DFT results

compound & functional & remark & substitutional phosphorus energy relative to the most stable phosphorus state there [eV] & E(P_Ru + V_Ru pair) − E(most stable P state there) [eV] & relative stability of the P interstitial/interstitialcy (energy above the lowest-energy P state there) [eV] \\
\hline
P diffusion along the (21-31) twin boundary in hcp Ru & RPBE & the same calculation in r2SCAN missed its lab check & 0.21 & 1.32 & 0.00 \\